Computed values

When a Ga atom (bonded to 4 O; 3.75 Å from the defect) at an O vacancy (charge +2; the missing O was bonded to 3 In; nearest metals In at 2.2 Å, In at 2.3 Å, In at 2.4 Å, Zn at 2.8 Å and Ga at 3.4 Å) in a-InGaZnO4 (cooling rate 3 K/ps) is calculated with r2SCAN meta-GGA (remark: such values missed their lab check; a learned potential made the glass; includes a lasting rearrangement of the glass), the ⁷¹Ga C_Q is 23.0 MHz and the quadrupolar asymmetry is 0.10.
We ran a collision-limit estimate on ωB97M-V//PBE0-D3(BJ) on the gas-phase reaction Fe(EtCp)2 → Fe(EtCp) + EtCp (remark: not checked against measurements; unsure, as CCSD(T) disagrees; a ground state's spin is unsure) and found that its log₁₀ of the upper-bound high-pressure-limit rate coefficient in s⁻¹ at 200 °C is -23.9, its log₁₀ of the upper-bound high-pressure-limit rate coefficient in s⁻¹ at 300 °C is -15.8 and its log₁₀ of the upper-bound high-pressure-limit rate coefficient in s⁻¹ at 400 °C is -10.1.
We ran HSE06 (partly with r²SCAN force constants) + T-matrix and Boltzmann transport on Sn on Ga's site in zinc-blende GaP in F-43m (charge +1, no free-carrier scattering, 1e20 defects/cm³) (remark: the same calculation in r2SCAN missed its lab check on dopants that give free carriers; the defect's scattering is probably a little low) and found that its mean phonon-defect scattering rate τ⁻¹ at 0.5 THz from the force-constant perturbation V_K alone is 0.00044 ns⁻¹, its mean phonon-defect scattering rate τ⁻¹ at 1 THz from the force-constant perturbation V_K alone is 0.0092 ns⁻¹, its mean phonon-defect scattering rate τ⁻¹ at 1.5 THz from the force-constant perturbation V_K alone is 0.063 ns⁻¹, its mean phonon-defect scattering rate τ⁻¹ at 2 THz from the force-constant perturbation V_K alone is 0.29 ns⁻¹ and its mean phonon-defect scattering rate τ⁻¹ at 3 THz from the force-constant perturbation V_K alone is 6.7 ns⁻¹.
When the gas-phase reaction B(OiPr)3 → B(OiPr)2 + OiPr is calculated with a collision-limit estimate on r²SCAN-D4//PBE0-D3(BJ) (remark: not checked against measurements), the log₁₀ of the upper-bound high-pressure-limit rate coefficient in s⁻¹ at 200 °C is -37.7, the log₁₀ of the upper-bound high-pressure-limit rate coefficient in s⁻¹ at 300 °C is -27.4 and the log₁₀ of the upper-bound high-pressure-limit rate coefficient in s⁻¹ at 400 °C is -20.1.